Calculated properties

Task: estimate the a learned potential result for Ga2GeTe [No. 122] (pair: Ge Te).
Answer: lowest energy to swap two atoms with a machine-learned force field (MLFF-optimized cells, not reoptimized by DFT) 0.63 eV and energy above the parent crystal of the most favorable other chemical ordering, from a machine-learning interatomic potential in cells optimized by it and not by DFT (smallest cells, or any if clearly below the parent) 8 meV atom⁻¹

Task: estimate the G0W0@r²SCAN result for Y2GeCl2 [No. 166].
Answer: G0W0 onset of fast impact ionisation for electrons 3.7 eV, theoretical G₀W₀ QP energy gap taken as input to the ionization rates 0.74 eV and electron lifetime τ(Ec + 15 eV) from G_0W_0 0.48 fs

Task: estimate the anisotropic Eliashberg theory in r²SCAN result for hexagonal TiB2.
Answer: anisotropic Eliashberg Tc (r2SCAN, with any spin-orbit correction) 0.0 K

Task: estimate the r²SCAN result for WAl [P4/nmm].
Answer: bulk modulus K 199 GPa